First-principles data

[r2SCAN on r2SCAN+rVV10 geometries] (101)-oriented α-cristobalite SiO2 with a single-silanol surface concentration of 4.9 × 10¹⁴ cm⁻², surface O atom (bonded to H and Si, and to Ta of the adsorbate; donating an H bond to O; 0.1 Å below the adsorbate-free surface's top heavy atom) beside intact adsorbed Ta(OEt)5, at a coverage of 0.61/nm²: Bader charge of O (ground state) = -1.49 e, Bader charge of O (with the core hole, counting its charge) = -0.91 e
[r2SCAN meta-GGA] monoclinic HfO2 (space group P21/c, no. 14), F at the O position, charge -1, on the O site with 3 Hf at 2.04 to 2.14 Å, atom: O with 3 Hf at 2.02 to 2.12 Å, 2.7 Å from the defect: Bader charge of O (ground state) = -1.30 e, change in the Bader charge of O (from the perfect crystal) = -0.01 e